Calculated properties

BaCa2O3 (C2/m) / r2SCAN / D$_{calc}$: 4.57 g/cm^3 / crystal binding energy relative to isolated atoms: 5.47 eV atom⁻¹
AgRuV$_{2}$ (P4/nmm), without spin polarization / r2SCAN / D$_{calc}$: 9.05 g/cm^3 / crystal binding energy relative to isolated atoms: 4.89 eV atom⁻¹ / DOS at E$_{F}$: 0.575 per eV per atom
InSnSiN3 (P63) / r2SCAN+rVV10 / D$_{calc}$: 5.28 g/cm^3 / energy relative to competing phases: 95 meV/atom / crystal binding energy relative to isolated atoms: 4.70 eV atom⁻¹
Ti5O8 (P1) / r2SCAN+U / D$_{calc}$: 4.20 g/cm^3 / energy relative to competing phases: 79 meV/atom
B$_{2}$As (C2/m) / r2SCAN+rVV10 / D$_{calc}$: 4.19 g/cm^3 / energy relative to competing phases: 15 meV/atom / crystal binding energy relative to isolated atoms: 5.37 eV atom⁻¹
maricite-type VMnAgO$_{4}$ / r2SCAN+U / D$_{calc}$: 5.26 g/cm^3 / energy relative to competing phases: 11 meV/atom
corundum-type chromia / PBEsol / D$_{calc}$: 5.43 g/cm^3 / energy relative to competing phases: -108 meV/atom [experimental value: density = 5.21 g/cm³ (eskolaite, 298 K)]
Ag$_{2}$LiF$_{6}$ (P321) / r2SCAN / D$_{calc}$: 4.94 g/cm^3 / energy relative to competing phases: 34 meV/atom / crystal binding energy relative to isolated atoms: 3.07 eV atom⁻¹
MoN8 (P4/mcc) / r2SCAN / D$_{calc}$: 2.09 g/cm^3 / crystal binding energy relative to isolated atoms: 4.80 eV atom⁻¹ / DOS at E$_{F}$: 0.133 per eV per atom
CoCu$_{2}$Se$_{3}$ (P321) / r2SCAN+rVV10 / D$_{calc}$: 6.69 g/cm^3 / energy relative to competing phases: 40 meV/atom / crystal binding energy relative to isolated atoms: 3.81 eV atom⁻¹ / DOS at E$_{F}$: 0.37 per eV per atom
CoGeNS2 (P4/mmm) / r2SCAN+rVV10 / D$_{calc}$: 3.37 g/cm^3 / energy relative to competing phases: 241 meV/atom / crystal binding energy relative to isolated atoms: 4.17 eV atom⁻¹ / DOS at E$_{F}$: 0.17 per eV per atom
ZrSr$_{2}$Se$_{4}$ (P2$_{1}$/c) / r2SCAN+rVV10 / D$_{calc}$: 5.04 g/cm^3 / energy relative to competing phases: 46 meV/atom / crystal binding energy relative to isolated atoms: 4.95 eV atom⁻¹